Calculated properties

Calculations on the (010) IrTi surface (space group Cmcm) (12.2 Å film) with WC yield a density of states within about 0.4 eV of the Fermi energy of 1.007 states/eV per atom.
Calculations on iridium replacing hafnium in GeHf<sub>2</sub> (space group I4/mcm) (1 in 16) with TM yield a density of states within about 0.4 eV of the Fermi energy of 0.510 states/eV per atom.
Calculations on tungsten replacing scandium in Ge<sub>6</sub>Ir<sub>7</sub>Sc<sub>4</sub> (space group Im-3m) (1 in 8) with DFT-PBEsol yield a density of states within about 0.4 eV of the Fermi energy of 0.446 states/eV per atom.
Calculations on Ti2Ni3 (space group C2/m) with TM yield a density of states within about 0.4 eV of the Fermi energy of 0.865 states/eV per atom.
With hybrid DFT (HSE06), we obtain for zinc replacing gold in AuC<sub>2</sub>SnZr<sub>4</sub> (space group P-6m2) (1 in 4) a density of states within about 0.4 eV of the Fermi energy of 0.431 states/eV per atom.
With DFT-PBEsol, we obtain for Sr2AuAg3Al4 (space group C222) a density of states within about 0.4 eV of the Fermi energy of 0.482 states/eV per atom.
Calculations on MnIn2SnO6 (space group R3) with hybrid DFT (HSE06) yield a density of states within about 0.4 eV of the Fermi energy of 0.006 states/eV per atom and a maximum atom-resolved spin moment of 4.354 μ_B.
Calculations on Nb substituting for Ta in TaSn3S7Se (space group P3m1) (1 in 4) with TM yield a density of states within about 0.4 eV of the Fermi energy of 0.191 states/eV per atom.
Calculations on Mo<sub>5</sub>N<sub>8</sub>Ta<sub>2</sub>W (space group P3m1) with rev-vdW-DF2 yield a density of states within about 0.4 eV of the Fermi energy of 0.364 states/eV per atom.
Calculations on a neutral calcium monovacancy in Ca<sub>2</sub>Ga<sub>7</sub>Zn (space group P-4m2) (30-atom cell) with hybrid DFT (HSE06) yield a density of states within about 0.4 eV of the Fermi energy of 0.231 states/eV per atom.
Calculations on titanium replacing tantalum in SiTa<sub>2</sub> (space group I4/mcm) (1 in 16) with MS-PBEl yield a density of states within about 0.4 eV of the Fermi energy of 0.578 states/eV per atom.
With r2SCAN+SOC, we obtain for SiSrZn (space group P6<sub>3</sub>/mmc) (remark: doubtful: the average over energy may be far from the value at the Fermi level itself, and can even change the other way) a density of states within about 0.4 eV of the Fermi energy of 0.221 states/eV per atom.
With MS-B86bl, we obtain for a neutral platinum-on-niobium antisite defect in NbPt<sub>6</sub>Sn (space group P4/mmm) (32-atom cell) a density of states within about 0.4 eV of the Fermi energy of 0.550 states/eV per atom.
Calculations on a neutral silicon monovacancy in CaLa<sub>2</sub>Si<sub>2</sub> (space group P4/mbm) (30-atom cell) with DFT-PBEsol yield a density of states within about 0.4 eV of the Fermi energy of 0.626 states/eV per atom.
With HSE12, we obtain for Al<sub>3</sub>Ir (space group P6<sub>3</sub>/mmc) a density of states within about 0.4 eV of the Fermi energy of 0.157 states/eV per atom.
With HSE12s, we obtain for bismuth replacing antimony (next to 4 Ca and 8 Sb) in CaSb<sub>2</sub> (space group Fddd) (1 in 16) (remark: doubtful) a density of states within about 0.4 eV of the Fermi energy of 0.241 states/eV per atom.
With DFT-PBEsol, we obtain for EuRbSe<sub>2</sub> (space group R-3m) a density of states within about 0.4 eV of the Fermi energy of 1.388 states/eV per atom, a spin polarization P close to the Fermi level of 92.42 % and a maximum atom-resolved spin moment of 6.266 μ_B.
With hybrid DFT (HSE06), we obtain for cadmium replacing zirconium (6-fold site) in AlC<sub>2</sub>Zr<sub>3</sub> MAX phase (space group P6<sub>3</sub>/mmc) (1 in 18) a density of states within about 0.4 eV of the Fermi energy of 0.236 states/eV per atom.
Calculations on a neutral cobalt monovacancy (site 2 of 2) in Al<sub>4</sub>Co<sub>3</sub>Cu (space group P4/mmm) (32-atom cell) with WC yield a density of states within about 0.4 eV of the Fermi energy of 0.432 states/eV per atom.
Calculations on indium replacing zinc in C<sub>2</sub>PTa<sub>4</sub>Zn (space group P-6m2) (1 in 4) with DFT (r2SCAN) yield a density of states within about 0.4 eV of the Fermi energy of 0.318 states/eV per atom.
With DFT-PBEsol, we obtain for a neutral tin monovacancy (site 2 of 2) in β-LiSn (24-atom cell) a density of states within about 0.4 eV of the Fermi energy of 0.281 states/eV per atom.
Calculations on neutral interstitial nitrogen in MoPdTi<sub>2</sub> (space group Fm-3m) (32-atom cell) with MS0 yield a density of states within about 0.4 eV of the Fermi energy of 0.549 states/eV per atom.
Calculations on lithium replacing iron (8-fold site) in xifengite (Fe<sub>5</sub>Si<sub>3</sub>) (3.33% Li) with DFT (r2SCAN) yield a density of states within about 0.4 eV of the Fermi energy of 0.670 states/eV per atom, a spin polarization P close to the Fermi level of -54.24 %, a total spin magnetic moment of the cell of 50.46 μ_B and a maximum atom-resolved spin moment of 2.173 μ_B.
Calculations on Ti substituting for Zr in Hf2Zr2Al3 (space group P6/mmm) (1 in 12) with HISS yield a density of states within about 0.4 eV of the Fermi energy of 0.374 states/eV per atom.
With DFT-PBEsol, we obtain for titanium replacing hafnium (site 2 of 2) in C<sub>6</sub>Hf<sub>2</sub>Ta<sub>3</sub>V (space group P3m1) (1 in 8) a density of states within about 0.4 eV of the Fermi energy of 0.296 states/eV per atom.
With DFT-PBEsol, we obtain for La<sub>2</sub>MgSi<sub>3</sub>Zn<sub>4</sub> (space group P-4m2) a density of states within about 0.4 eV of the Fermi energy of 0.341 states/eV per atom, a Voigt–Reuss–Hill shear modulus of 51.64 GPa, a Hill-averaged Young's modulus of 128.5 GPa, an elastic stiffness constant C<sub>11</sub> of 142.4 GPa, an elastic stiffness constant C<sub>12</sub> of 45.05 GPa and an elastic stiffness constant C<sub>13</sub> of 61.67 GPa.
Calculations on Cu substituting for Rh (site 3 of 3) in Ru5Rh3Pt2 (space group P3m1) (8.33% Cu) with DFT-PBEsol yield a density of states within about 0.4 eV of the Fermi energy of 1.137 states/eV per atom.
Calculations on Pd substituting for Pt in PtB (space group R-3m) (1 in 14) with HSEsol yield a density of states within about 0.4 eV of the Fermi energy of 0.141 states/eV per atom.
With hybrid DFT (HSE06), we obtain for RhRu<sub>5</sub> (space group C2/m) a density of states within about 0.4 eV of the Fermi energy of 0.699 states/eV per atom.
Calculations on tin replacing arsenic in AsIPb<sub>2</sub> (space group R3m) (1 in 7) with DFT (r2SCAN) yield a density of states within about 0.4 eV of the Fermi energy of 0.123 states/eV per atom.
Calculations on a neutral indium-on-lanthanum antisite defect (next to 3 Ge and 4 In) in GeInLa<sub>2</sub> (space group Amm2) (28-atom cell) with hybrid DFT (HSE06) yield a density of states within about 0.4 eV of the Fermi energy of 0.609 states/eV per atom.
With rVV10, we obtain for germanium replacing manganese (next to 3 F and 3 S) in F<sub>2</sub>LiMn<sub>3</sub>S<sub>4</sub> (space group P-3m1) (1 in 9) a density of states within about 0.4 eV of the Fermi energy of 0.324 states/eV per atom, a spin polarization P close to the Fermi level of 54.05 %, a total spin magnetic moment of the cell of 30.91 μ_B and a maximum atom-resolved spin moment of 4.033 μ_B.